At the r²SCAN level, a neutral missing N atom in ScTiSnN (P6_3mc) (simulation box of 32 atoms) shows a mean outward displacement of first-shell atoms from the defect site of 0.100 Å and a largest displacement of a host atom of 0.139 Å.

According to r²SCAN, a neutral Ir-on-Ga antisite in SrRuIrGa2 (I-4m2) (25-atom cell) has a mean outward displacement of first-shell atoms from the defect site of -0.063 Å and a largest displacement of a host atom of 0.141 Å.

At the r²SCAN level, a neutral missing Ba atom in Ba2Au2SnAs (P-6m2) (simulation box of 24 atoms) shows a mean outward displacement of first-shell atoms from the defect site of 0.023 Å and a largest displacement of a host atom of 0.187 Å.

According to r²SCAN, a neutral missing Nb atom (site 2 of 5) in TiNb12Al3 (Pmmm) (simulation box of 32 atoms) has a mean outward displacement of first-shell atoms from the defect site of 0.013 Å and a largest displacement of a host atom of 0.220 Å.